First-principles data

[rev-vdW-DF2] Ac4SiGeI4 (space group P2/m), +1.2% (001) biaxial strain: first-shell Ac bond distance (max.) = 3.420 Å, ε_⊥ (normal to the (001) plane) = -1.007 %